With r2SCAN, we obtain for Rb2H7P3O9 (space group P-1) an incompressibility of 16 GPa.

With r2SCAN, we obtain for KBC4N4 (space group I41/a) an electron effective mass of 19.00 m0.

With r2SCAN, we obtain for Co3Ir (space group I4/mmm) a free-carrier plasma energy without interband screening of 6.50 eV, a minimum unscreened plasma energy over polarizations of 6.30 eV, a lowest plasmon energy of 21.62 eV, a plasmonic FOM (−Re ε/Im ε) at 633 nm of 0.27, a solar absorptance αs (opaque) of 32 % and a daylight transmission at 10 nm thickness of 17 %.

Calculations on ScAgAu2 (space group Pmmn) with r2SCAN yield a spectral width of the hyperbolic regime of 0.00 eV and an average interband dielectric loss factor ε″ over the 800–2500 nm band of 35.